Computed values

As on Si's site next to N on O's site in alpha-quartz SiO2 (P3221) (charge 0) was studied in DFT-r2SCAN, where its Bader charge of O (one atom 3.3 Å from the defect's centre) equals -1.62 e, its Bader charge of O (one atom 3.4 Å from the defect's centre) equals -1.62 e, its Bader charge of Si (one atom 3.5 Å from the defect's centre) equals 3.23 e, its Bader charge of Si (one atom 3.6 Å from the defect's centre) equals 3.23 e, its Bader charge of O (one atom 3.7 Å from the defect's centre) equals -1.61 e and its Bader charge of Si (one atom 3.8 Å from the defect's centre) equals 3.23 e.
An O atom (bonded to H and C; donating an H bond to O) of intact adsorbed acetylacetone (enol) on amorphous HfO₂ with 6.7 OH groups/nm² (coverage 0.84 per nm²) was studied in r2SCAN on r2SCAN+rVV10 geometries (remark: one small patch, and a learned potential made the glass), where its Bader charge of O (ground state) equals -1.23 e, its Bader charge of O (with the core hole, counting its charge) equals -0.79 e and its adsorbate's gain of Bader electrons with the core hole (which overstates the charge transfer) equals 0.11.
Within r2SCAN on r2SCAN+rVV10 geometries, a surface O atom (bonded to H and 2 Al; donating an H bond to O; 2.5 Å below the adsorbate-free surface's top heavy atom) beside intact adsorbed SiF2 on amorphous Al2O3 with 7.2 OH per nm² (coverage 0.90 per nm²) (remark: one small patch, and a learned potential made the glass; the surface is metastable, as it has a lower form; a bond of the surface opens) is found to have a Bader charge of O (ground state) of -1.57 e and a Bader charge of O (with the core hole, counting its charge) of -0.92 e.
A surface O atom (bonded to Ga and 2 In; 2.9 Å below the adsorbate-free surface's top heavy atom) beside reacted (3-dimethylaminopropyl)dimethylindium (split into C6H15InN (on O) and CH3 (on In)) on bare a-InGaZnO₄ (coverage 0.86 per nm²) was studied in r2SCAN on r2SCAN+rVV10 geometries (remark: one small patch, and a learned potential made the glass; other products may be lower), where its Bader charge of O (ground state) equals -1.26 e and its Bader charge of O (with the core hole, counting its charge) equals -0.79 e.
An O atom (in HO2; bonded to H and O, and to Zr of the surface; donating an H bond to O) of reacted H2O2 (split into HO2 (on Zr) and H (on O)) on hydroxylated monoclinic ZrO2(-111), with 4.5 bridging OH per nm² (coverage 0.75 per nm²) was studied in r2SCAN on r2SCAN+rVV10 geometries (remark: other products may be lower), where its Bader charge of O (ground state) equals -0.74 e.